Calculated properties

An N atom (bonded to 1 C at 1.56 Å and 2 Si at 1.77 to 1.80 Å; bonded to the added C; 1.1 Å into the 4H-SiC from the interface) at C on Si's site (charge 0; 2.3 Å into the 4H-SiC from the interface) in a stack of N-incorporated SiO<sub>2</sub> on 4H-SiC(11-20) was studied in PBEsol ΔSCF on HSE06 geometries (remark: atoms' shifts narrowly missed their lab check; one small model of the interface), where its core-level N 1s binding-energy shift (relative to the same atom without the defect) equals 0.37 eV, its initial-state part of the N 1s shift (relative to the same atom without the defect) equals 0.54 eV and its final-state (screening) part of the N 1s shift (relative to the same atom without the defect) equals -0.17 eV.